In0.3125Al0.6875As0.375Sb0.625/In0.125Al0.6875Ga0.1875Sb on GaSb(001) / HSE06 + SOC / conduction-band offset (In0.125Al0.6875Ga0.1875Sb minus In0.3125Al0.6875As0.375Sb0.625) 0.211 eV / valence-band offset (In0.3125Al0.6875As0.375Sb0.625 minus In0.125Al0.6875Ga0.1875Sb) -0.237 eV / theoretical band gap E_g of In0.3125Al0.6875As0.375Sb0.625 1.292 eV / theoretical band gap E_g of In0.125Al0.6875Ga0.1875Sb 1.266 eV
P3121 Te(10-10) on C2/c Li3TaO4(001) / r2SCAN+rVV10 / work of separation per unit area 0.32 J/m^2 / shortest interatomic distance across the interface 2.89 angstrom / interface dipole -0.24 eV
1L-In2Se3-tet/1L-MoSi2N4 / r2SCAN+rVV10 with HSE06 band edges (remark: this method failed a lab check: barrier for holes) / valence-band offset (MoSi2N4 minus In2Se3-tet) -0.502 eV
crystalline Ta3WN4 on an amorphous HfO2 substrate / r2SCAN meta-GGA (remark: a learned potential made the glass) / vacuum WF of the gate electrode with the dielectric removed 4.841 eV / unrelaxed W_sep 1.618 J/m^2
ZnTe(110) with a Ba overlayer / r2SCAN with HSE06 band edges (remark: this method failed a lab check: a barrier's change between two contacts on one III–V crystal; this method failed a lab check: a barrier's change between two nitrides or other such compounds on Si or Ge) / n-SBH 0.74 eV / p-SBH 1.22 eV
Si(100) with a SrSi overlayer, with interfacial W / r2SCAN meta-GGA / interfacial energy 0.86 J/m^2
amorphous Hf0.6La0.4O1.8–ML WSe2 interface / dielectric-dependent PBE0 (remark: a learned potential made the glass; this method failed its lab check) / theoretical insulator bandgap E_g 5.835 eV
RuSb on SiGe(110) / r2SCAN with HSE06 band edges (remark: this method failed its lab check) / n-SBH 0.61 eV / p-SBH 0.42 eV
SiSn (Sn content 9.375%)/SiGe (Ge content 62.5%) heterostructure, coherently strained to (001)-oriented Si / HSE06 + SOC / conduction-band offset (Si0.375Ge0.625 minus Si0.90625Sn0.09375) 0.261 eV / theoretical band gap E_g of Si0.90625Sn0.09375 0.693 eV / theoretical band gap E_g of Si0.375Ge0.625 0.693 eV
4H-SiC(0001) with a Hf2Si overlayer / r2SCAN with HSE06 band edges (remark: this method failed its lab check) / n-SBH 1.09 eV / p-SBH 2.05 eV
amorphous Be0.6Hf0.4O1.4–GaN interface / r2SCAN meta-GGA (remark: a learned potential made the glass) / dielectric layer mass density 6.359 g/cc / insulator's high-frequency relative permittivity ε_∞ 3.496
1L-TeO2/1L-ZrNI / r2SCAN+rVV10 with HSE06 band edges (remark: this method failed a lab check: barrier for holes) / valence-band offset (ZrNI minus TeO2) 1.259 eV
InAlAs2(001) with a PdSn3 overlayer / r2SCAN meta-GGA / interfacial energy 0.58 J/m^2
TiSi2(001) [Cmcm]/cubic CaSe(100) contact / r2SCAN+rVV10 with HSE06 band edges (remark: this method failed a lab check: a barrier's change between two metals on one substrate) / n-SBH 1.32 eV / p-SBH 1.53 eV
AlGaN2(10-10) with a ScNi2 overlayer / r2SCAN meta-GGA / interfacial energy 0.24 J/m^2
CuPd(110)/N-terminated Ta2N(−12−11) interface / r2SCAN+rVV10 / interfacial distance 1.43 angstrom